Computed values

1. gaseous HfCp(NH2)2, name: diamido(cyclopentadienyl)hafnium: ωB97M-V//ωB97X-D3(BJ) (remark: not checked against measurements) IE_v 5.75 eV, AIE 5.47 eV
2. InGaZnO4 (P2/m), Mg on Zn's site next to a vacancy of O, with its cations ordered, on the O site with 3 In + 1 Zn neighbours at a mean 2.12 Å, net spin 0 μB at charge +2 and 1 μB at charge +1: HSE06 hybrid DFT (remark: one charge is never the lowest (negative U); the pair isn't bound at some charges; from an extrapolated curve; such values missed their lab check) reorganization energy in charge state +1, from the optimized geometry of charge state +2 0.88 eV, Huang–Rhys factor S for relaxation in charge state +1 from the geometry of charge state +2 43
3. clean Ru(0001), reaction Ru(EtCp)2 → C14H17Ru* + H* (by C-H scission; Ru(EtCp)2 = bis(ethylcyclopentadienyl)ruthenium) at a full inhibitor layer of hexamethyldisilazane (bound by SiMe3(NHSiMe3) → Si2C6H18N* + ½ H2; 1.9 per nm²), less one molecule per cell,, 1.57 nm² periodic slab model: optB88-vdW//r2SCAN+rVV10 (remark: not checked against measurements; a higher saddle may lie on the way; other bonds change too) ΔE‡ relative to the separated reactants -0.91 eV, ETS(inhibited) − ETS(uninhibited), each at its best site 0.76 eV
4. In-Ga-Zn oxide (amorphous, 1:1:2 metal atomic ratio), O atom (bonded to 1 In and 2 Zn; to 2 In and 2 Zn without the defect; 3.20 Å from the defect) at an O vacancy (charge 0; the missing O was bonded to 1 In and 2 Zn; nearest metals In at 1.8 Å, Zn at 1.8 Å, Zn at 2.2 Å, Zn at 2.8 Å and In at 3.4 Å): r2SCAN meta-GGA (remark: not checked against measurements; a learned potential made the glass; with the core hole its sign may differ) O 1s BE shift (initial state only) vs. mean O BE of the defect-free film -0.21 eV, initial-state O 1s core-level binding energy shift relative to the same atom in the defect-free structure -0.24 eV
5. Mg-doped polar orthorhombic ZrO2 (Pca2₁) with Mg on 3.12% of cation sites and charge-compensating vacancies on 1.56% of O sites, one Zr31MgO63 quasi-random supercell as a single-domain (001) film, equibiaxial strain of +1%, Voigt axes set with 1 on the long axis and 3 on the polarization vector counted from the fluorite structure: DFT-LDA (remark: not checked against measurements) piezoelectric coefficient e33 -1.90 C/m2, piezoelectric coefficient e31 -1.48 C/m2, piezoelectric coefficient e32 -1.72 C/m2, piezoelectric coefficient e15 -0.28 C/m2, piezoelectric coefficient e24 0.69 C/m2
6. gaseous ZrF(NMe2), name: (dimethylamido)fluorozirconium: ωB97M-V without VV10//ωB97X-D3(BJ) (remark: a ground state's spin is unsure) dipole moment μ 2.96 D
7. (111) surface of iridium with 25% of its fcc hollows occupied by oxygen in a 2×2 superstructure, I atom (bonded to 3 Ir of the surface; accepting an H bond from O) of reacted HI (split into I (on Ir) and H (on O)), at a coverage of 0.98/nm²: r2SCAN ΔSCF on r2SCAN+rVV10 geometries (remark: its lab check passed, but had no case like this; other products may be lower) iodine 3d5/2 electron binding energy below the Fermi level after calibration against a single experimental peak 619.72 eV
8. rutile TiO2 (P42/mnm), W on Ti's site, charge +1, spin 1/2, about D2h symmetry, nucleus: O with 3 Ti at 1.94 to 1.97 Å, 4.62 Å from the atom with the most spin, mean of 4 alike: DD-PBE0 on HSE06 geometries (remark: the sign means little, as η is near 1) e²qQ/h for ¹⁷O 1.37 MHz
9. clean Cu(111), reaction triazole → C2H3N3* (with its ring open; triazole = 1,2,4-triazole), 0.88 nm² periodic slab model: optB88-vdW//r2SCAN+rVV10 (remark: not checked against measurements) reaction energy to the adsorbed products relative to the separated reactants (annealed surface) -0.91 eV
10. L12 LaSn3: PBEsol + Boltzmann transport (remark: the same calculation in r2SCAN missed its lab check; the lattice has imaginary phonons at 295 K in one or more functionals) phonon-limited electron mean free path at 295 K, calculated as ρλ divided by the phonon-limited resistivity 4.84 nm, current-weighted mean electron scattering length λ_mfp at 295 K 5.43 nm
11. free-standing (101) slab of polar orthorhombic (Pca21) ZrO2 with 8 cation layers, polarization along c, HCl adsorbed on both sides, 3 per side per 37 Å² surface cell: one-shot HSE06 on r2SCAN+rVV10 orbitals and geometries (remark: not checked against measurements; includes the effect of the field from its faces' net charge; it may have no barrier to the lower form; only metastable) surface excess energy per unit area relative to the parent crystal and gaseous HCl at 0 K, averaged over both sides 0.097 J/m^2, E_form from bulk monoclinic P21/c and free molecular HCl at 0 K 90.4 meV per cation, binding energy per adsorbed HCl relative to the pristine film (negative for favorable binding) -1.299 eV
12. gaseous MoCl5(hmds), hmds: bis(trimethylsilyl)amido: PBE0-D3(BJ) μ 6.93 D, highest occupied molecular orbital (HOMO) energy -7.90 eV, calculated HOMO–LUMO gap 3.12 eV, ZPE 624.4 kJ mol⁻¹, absolute entropy at 298 K (standard state) 700 J/(mol K), wavenumber of the strongest IR-active mode in the harmonic approximation 846 cm^-1
13. O vacancy with 2 N in place of 2 O beside it near the interface of amorphous Al2O3 on amorphous InGaZn4O7, at a depth of 0.2 Å in amorphous Al2O3 from interface 1: HSE06 hybrid DFT (remark: one site in one model; a metastable level; the glass itself may hold the carrier; a nearby site is lower; a lower state of another sort isn't counted; includes a wider rearrangement of the stack; this method missed its lab check) thermodynamic charge-state transition energy (+2/+1) measured from the valence band top of amorphous InGaZn4O7 2.16 eV, thermodynamic charge-state transition energy (+1/0) measured from the valence band top of amorphous InGaZn4O7 1.74 eV
14. the gas-phase dissociative electron attachment e⁻ + AlMe(OSiH3) → Al(OSiH3) + CH3⁻: B2GP-PLYP-D3(BJ)//ωB97X-D3(BJ) (remark: not checked against measurements) thermodynamic threshold (T = 0 K) 1.40 eV
15. (100) 180° DW in polar Pca21-phase HfO2, tetragonal pattern retained, half-cell shift of the polar layers, εa = 0% and εb = -3% normal to the polar axis: HSE06 on r2SCAN+rVV10 geometries (remark: not checked against measurements) domain wall energy per unit area 474.4 mJ/m²
16. aqueous conversion of [Cu(NH3)4(H2O)2]²⁺ (octahedral, doublet) to [Cu(NH3)4]²⁺ (square planar, doublet), water in the balanced reaction taken as liquid: LC-ωPBE-D3(BJ)/SMD//B3LYP-D4 with no outer waters (remark: not checked against measurements) standard-state Gibbs free energy change (25 °C) -5.2 kJ mol⁻¹